CS₂ (carbon bisulfide) [No. 60] by rVV10 → hole mass (harmonic mean over directions) 1.011 m_e
SnPt₃Y₃ [No. 63] by AM05 (remark: doubtful: it includes the strain energy of another functional's geometry) → formation energy -1.06 eV/atom
SrNa₄CO [No. 187] by MACE-MPA-0 (machine-learned potential) (remark: without LO-TO splitting) → highest zone-center phonon 391 cm-1
Nb₆PbO₁₆ [No. 38] by DFT (LDA) → calculated band gap 1.64 eV
FeNaSb₂O₆ [No. 146] by DFT (r2SCAN) (remark: not the ground state; doubtful: two programs disagree under PBEsol) → electron effective mass 1.25 m_e
C₆H₄Br₂O₂S [No. 7] by r²SCAN+D3(BJ) → volume 13.5 Å³/atom
Mo₂PbK₂O₈ [No. 166], same cell size and shape as Tl₂PbMo₂O₈ by revTPSS → calculated band gap 3.57 eV
InZnY [No. 12] by PET-OMAD-S (machine-learned potential) → formation energy -0.50 eV/atom